Formula  Symmetry  Case  Theory  Remark  Result
Sr2Cu2HfS5(3 1 -1) slab  C2/m  outermost layer Cu, subsurface SrS, from the bulk band edges  r2SCAN  -  electron affinity χ 3.5 eV
Sr3TiRuO7(0 0 1) slab  I4mm  outermost layer O, subsurface Sr  r2SCAN  -  surface energy averaged over both terminations 0.75 J/m2; average of the principal surface stresses (mean of both faces, tension positive) 1.3 N/m
2H-WSe2  P63/mmc  vacancy of Se next to a vacancy of W  HSE06  a lower state of v_Se–v_W(-1) may be missing; the host may rearrange around v_Se–v_W(-2)  (2-/-) defect level above the top of the valence band 1.30 eV; (2-/-) defect level below the bottom of the conduction band 0.15 eV
tetragonal SZO  I4/mcm  Nb(Zr) center  r2SCAN with HSE06 band edges  The perfect crystal gains by a distortion that a defect or a carrier set off in another calculation, so it is probably unstable at 0 K, and these numbers are for the undistorted form  number of unpaired electrons (q = +1) 0.00; number of unpaired electrons (q = 0) 1; number of unpaired electrons (q = -1) 2; number of unpaired electrons (q = -2) 3
molybdenum ditelluride  P-6m2  Mo(Te) center, Wyckoff position 2g (0, 0, 0.24), chemical potential limit giving the lowest defect formation energy  r2SCAN+rVV10 with HSE06 band edges  further charges may be stable  formation energy with the Fermi level at midgap 4.19 eV
RhS2O6F2  P-1  -  r2SCAN+rVV10  -  exfoliation energy per unit area 12.2 meV/Å²; energy of exfoliation 23 meV per atom; ionization potential of the 2D sheet 6.21 eV; electron affinity EEA of the free-standing monolayer 4.57 eV
BaHfV2O8(10-12) slab  P-3m1  outermost layer O, subsurface O, from the bulk band edges  r2SCAN  -  ionisation energy 7.7 eV
Ba8AgN2  C2/m  (110) surface, ending in Ba over Ba and N  r2SCAN+rVV10  -  outward shift δz of outer Ba atoms with respect to mid-slab -0.19 Å
SrPtAl2  Cmcm  (010) surface, ending in Sr over 2 Al  r2SCAN  -  WF 2.3 eV
β-dimolybdenum nitride  -  dilute solid solution of gallium  r2SCAN  it replaces Mo; with a chemical potential of 0.0 eV for the replaced atom  ΔH_sol (elemental solute reference) 0.76 eV
YSc3O6  P21/m  Zr(Y) center  r2SCAN with HSE06 band edges  further charges may be stable  free-to-bound emission linewidth at 300 K (hole capture in charge state 0) 0.59 eV
Zn8TeSe7  F-43m  F(Te) center  DD-RSH-CAM  -  (-/+) defect level above the top of the valence band 2.19 eV; (-/+) defect level below the bottom of the conduction band 0.51 eV
alpha-strontium orthophosphate(10-11) slab  -  outermost layer a half layer of Sr, subsurface Sr and O  r2SCAN  -  surface energy per unit area 0.9 J/m2
LiBeN  P21/c  N(i) center, in the growth environment that most promotes this defect  r2SCAN with HSE06 band edges  -  formation energy with the Fermi level at midgap 3.69 eV
Mg5Si2O8F2  P21/c  (001) surface, ending in O over MgO, from the bulk band edges  r2SCAN  -  ionisation energy 8.1 eV
Sc4C5(2 0 1) slab  Pbam  outermost layer C, subsurface ScC  r2SCAN  -  outward shift δz of outer C atoms with respect to mid-slab -0.08 Å
CaAl2Si2-type BaCd2As2  P-3m1  electron trapped by its own lattice distortion  r2SCAN+rVV10  no self-trapped carrier was found  polaron stabilization energy 0.00 eV
α-potassium erbium double tungstate(1 1 0) slab  -  outermost layer O, subsurface 2 O  r2SCAN  -  surface energy per unit area 0.7 J/m2
huntite-type terbium iron borate(10-11) slab  -  outermost layer O, subsurface O and B, from the bulk band edges  HSE06  4f levels left out  ionisation energy 8.1 eV
bismuth telluride iodide  P21/m  Te(Bi) center  r2SCAN+rVV10 with HSE06 band edges  -  (3-/-) defect level above the top of the valence band 1.53 eV; (3-/-) defect level below the bottom of the conduction band 0.20 eV
CsCl-type MnRh(1 0 0) slab  -  outermost layer Mn, subsurface Rh and, on the other side, outermost layer Rh, subsurface Mn  r2SCAN  -  surface energy averaged over both terminations 2.15 J/m2; average of the principal surface stresses (mean of both faces, tension positive) 1.8 N/m
GaAl3Sb4(2 1 0) slab  P-43m  outermost layer a half layer of GaAl, subsurface 2 Sb  r2SCAN+rVV10  -  direction-averaged surface stress (tensile positive) 1.3 N/m
Mg2SnSiP4(1 1 0) slab  I-4  outermost layer P, subsurface MgSn, from the bulk band edges  r2SCAN  -  ionisation energy 5.7 eV
Si  -  F migration by the interstitial mechanism, diamond-cubic, charge -1  RPA+ on HSE06's orbitals  not checked against measurements  3D migration barrier 0.65 eV
CdIn4As4S  R3m  Li(Cd) center, in the growth environment that most promotes this defect  r2SCAN+rVV10 with HSE06 band edges  -  E_form at the VBM (q = 0) 0.82 eV; E_form at the VBM (q = -1) 0.85 eV
Mn2CoAl  F-43m  dilute solid solution of palladium  r2SCAN  it replaces Mn; with a chemical potential of -0.08 eV for the replaced atom  ΔH_sol (elemental solute reference) -0.75 eV
SrMgP3O2N5  P21/c  O(N) center, on the 4e position, fractional coordinates 0.32, 0.02, 0.7  HSE06  -  (-/+) defect level above the top of the valence band 3.26 eV; (-/+) defect level below the bottom of the conduction band 2.36 eV
L21 LaCu2In(1 0 0) slab  -  outermost layer a half layer of Cu, subsurface LaIn  r2SCAN  -  WF 3.8 eV
La2MoO6  I41/acd  H(i) center  r2SCAN with HSE06 band edges  -  number of unpaired electrons (q = +1) 0.00; number of unpaired electrons (q = 0) 1; number of unpaired electrons (q = -1) 0.00
C14H12FeN2O6  C2/c  -  HSE06  -  calculated Eg (1L) 2.51 eV
SiTeS  P21/c  (100) surface, ending in Te over S, from the bulk band edges  HSE06  -  electron affinity χ 3.4 eV
Tl2InAlS4  Pmn21  -  HSE06  -  calculated Eg (1L) 2.86 eV